Relaxed structures from a DFT study of the aqueous cleavage of the Ti-O bond of TiF3-OSi(OH)3 (a cluster model of a silicate of Ti) by F⁻; 3 further explicit waters

They can include metastable forms and fragments. Learned potentials proposed many of the starting structures.

The reactants' complex (4 F, 9 H, 7 O, 1 Si and 1 Ti atoms, charge -1, singlet), relaxed in B3LYP-D4 in a continuum of water:
22
pbc="F F F"
O 0.365 -1.265 -1.738
Si 1.599 -0.674 -0.849
O 1.715 -1.278 0.65
O 3.003 -1.075 -1.581
O 1.435 0.969 -0.768
Ti 0.65 2.467 -0.207
F -0.741 3.019 -1.23
F 1.107 2.964 1.473
F 1.781 3.689 -0.959
F 0.003 -0.401 2.324
O -0.847 1.391 0.788
O -2.038 -0.527 -0.708
O -1.939 -1.984 1.553
H -0.555 -1.016 -1.464
H 1.067 -0.949 1.347
H 3.099 -0.909 -2.53
H -1.415 0.845 0.186
H -0.511 0.727 1.485
H -2.888 -0.529 -1.173
H -1.186 -1.443 1.915
H -2.13 -1.148 0.065
H -1.574 -2.872 1.422

The products' complex (4 F, 9 H, 7 O, 1 Si and 1 Ti atoms, charge -1, singlet), relaxed in B3LYP-D4 in a continuum of water:
22
pbc="F F F"
O 0.657 1.08 -3.356
Si 0.115 0.771 -1.843
O -0.925 1.943 -1.418
O -0.547 -0.718 -1.972
O 1.322 0.753 -0.722
Ti -0.262 -1.05 2.11
F 1.223 -2.185 1.86
F -0.231 -1.467 3.887
F -2.019 -0.407 2.35
F -0.895 -1.773 0.514
O -2.429 1.814 0.799
O 0.538 0.507 1.824
O 2.729 -1.468 -0.324
H 0.976 1.971 -3.562
H -1.459 1.866 -0.58
H -0.716 -1.193 -1.131
H -3.37 1.841 0.565
H -2.328 1.009 1.352
H 1.899 -0.064 -0.673
H 0.865 0.726 0.904
H 2.23 -1.827 0.441
H 2.626 -2.129 -1.025

An intermediate (4 F, 9 H, 7 O, 1 Si and 1 Ti atoms, charge -1, singlet), relaxed in B3LYP-D4 in a continuum of water:
22
pbc="F F F"
O 1.122 -2.292 0.117
Si 1.528 -0.996 -0.805
O 3.086 -1.176 -1.281
O 0.707 -0.964 -2.224
O 1.283 0.364 0.039
Ti 0.65 1.843 0.959
F -0.344 3.3 1.606
F 1.915 1.891 2.277
F 1.571 3.028 -0.136
F -0.493 0.735 2.023
O -0.958 1.866 -0.533
O -1.865 -0.547 -1.277
O -1.325 -1.625 1.167
H 0.258 -2.208 0.586
H 3.77 -1.225 -0.598
H -0.263 -0.843 -2.113
H -1.351 0.997 -0.824
H -1.703 2.432 -0.277
H -2.741 -0.64 -1.681
H -1.872 -2.121 1.794
H -1.887 -1.047 -0.425
H -1.09 -0.772 1.607

An intermediate (4 F, 9 H, 7 O, 1 Si and 1 Ti atoms, charge -1, singlet), relaxed in B3LYP-D4 in a continuum of water:
22
pbc="F F F"
O -2.843 0.086 1.808
Si -1.245 -0.13 1.529
O -0.781 -1.637 1.949
O -0.558 1.045 2.418
O -0.858 0.02 -0.07
Ti 0.729 -1.084 -1.51
F 0.549 0.53 -2.447
F 0.553 -2.424 -0.185
F -0.79 -1.726 -2.329
F 1.988 -0.248 -0.388
O -1.279 2.254 -1.433
O 1.948 -1.898 -2.57
O 2.02 1.399 1.753
H -3.461 -0.569 1.451
H -0.253 -2.106 1.264
H 0.409 1.211 2.249
H -0.924 3.045 -1
H -0.56 1.939 -2.019
H 2.645 1.04 2.401
H 1.709 -2.442 -3.339
H -1.087 0.892 -0.505
H 2.09 0.803 0.973

An intermediate (4 F, 9 H, 7 O, 1 Si and 1 Ti atoms, charge -1, singlet), relaxed in B3LYP-D4 in a continuum of water:
22
pbc="F F F"
O 0.813 0.291 1.748
Si -0.717 -0.265 1.49
O -0.832 -1.868 1.846
O -1.592 0.657 2.53
O -1.174 -0.099 -0.039
Ti -0.992 -0.123 -1.918
F 0.064 1.874 -1.697
F -2.479 0.98 -2.113
F 0.804 -0.761 -1.726
F -0.603 0.137 -3.73
O 2.558 -1.04 0.252
O -1.795 -1.748 -2.194
O 1.193 2.505 0.278
H 1.531 -0.243 1.301
H -0.625 -2.149 2.751
H -2.557 0.594 2.5
H 1.973 -1.017 -0.543
H 2.668 -1.979 0.464
H 1.113 1.74 0.915
H -2.092 -2.266 -1.428
H 0.599 2.161 -0.793
H 2.142 2.619 0.106

An intermediate (4 F, 9 H, 7 O, 1 Si and 1 Ti atoms, charge -1, singlet), relaxed in B3LYP-D4 in a continuum of water:
22
pbc="F F F"
O 0.834 0.228 1.747
Si -0.71 -0.275 1.486
O -0.912 -1.852 1.907
O -1.559 0.736 2.463
O -1.14 -0.166 -0.058
Ti -1.011 -0.208 -1.931
F 0.072 2.017 -1.665
F -2.49 0.906 -2.086
F 0.818 -0.725 -1.776
F -0.625 0.155 -3.722
O 2.559 -1.079 0.203
O -1.772 -1.836 -2.226
O 1.212 2.551 0.388
H 1.539 -0.298 1.272
H -0.726 -2.108 2.823
H -2.527 0.695 2.438
H 1.978 -1.028 -0.592
H 2.656 -2.025 0.39
H 1.147 1.752 0.974
H -2.076 -2.374 -1.477
H 0.573 2.241 -0.792
H 2.16 2.691 0.233

The products' complex (4 F, 9 H, 7 O, 1 Si and 1 Ti atoms, charge -1, singlet), relaxed in B3LYP-D4 in a continuum of water:
22
pbc="F F F"
O -2.493 0.569 3.167
Si -1.306 0.404 2.055
O -1.237 -1.146 1.564
O 0.017 0.947 2.823
O -1.61 1.276 0.681
Ti 0.821 -0.72 -2.122
F 0.353 -1.573 -0.489
F 0.749 0.39 -3.605
F 1.466 0.725 -1.085
F -0.08 -2.045 -3.04
O -1.258 0.194 -1.792
O 2.483 -1.443 -2.342
O 2.302 0.667 1.47
H -3.4 0.34 2.916
H -0.662 -1.356 0.789
H 0.892 0.852 2.35
H -1.464 0.869 -2.456
H -1.398 0.627 -0.914
H 2.034 0.659 0.522
H 2.629 -2.269 -2.832
H -1.524 2.242 0.711
H 2.686 -0.209 1.628

The reactants' complex (4 F, 9 H, 7 O, 1 Si and 1 Ti atoms, charge -1, singlet), relaxed in B3LYP-D4 in a continuum of water:
22
pbc="F F F"
O 0.591 -2.54 0.162
Si 1.598 -1.291 -0.147
O 2.236 -0.638 1.214
O 2.91 -1.841 -0.956
O 0.795 -0.149 -0.99
Ti -0.328 1.14 -1.638
F -1.706 2.39 -1.816
F 0.949 2.322 -2.193
F -0.618 0.413 -3.283
F -1.546 -1.482 1.158
O -0.189 2.045 0.326
O -1.912 -0.024 -0.832
O -0.115 0.305 2.328
H -0.286 -2.259 0.551
H 1.557 -0.246 1.808
H 2.778 -2.272 -1.814
H -0.178 1.444 1.127
H -0.864 2.721 0.495
H -2.755 0.444 -0.728
H -0.747 -0.406 2.016
H -1.789 -0.625 -0.014
H -0.379 0.55 3.227

A reactant or product on its own (3 F, 3 H, 4 O, 1 Si and 1 Ti atoms, singlet), relaxed in B3LYP-D4 in a continuum of water:
12
pbc="F F F"
O -1.096 0.666 -1.895
Si -1.03 0.246 -0.325
O -1.515 1.604 0.43
O -1.903 -1.079 0.053
O 0.498 -0.165 0.115
Ti 2.173 -0.398 0.604
F 3.035 -1.294 -0.663
F 2.939 1.186 0.841
F 2.221 -1.313 2.125
H -0.87 0.013 -2.575
H -1.592 1.612 1.396
H -2.86 -1.077 -0.107
